{"compound": "LaIr2SnSb", "space_group": "P4/nmm, #129", "system": "(100) face, 8.8 Å film", "method": "rev-vdW-DF2", "DOS near E_F (about ±0.2 eV) [states/eV per atom]": 0.648}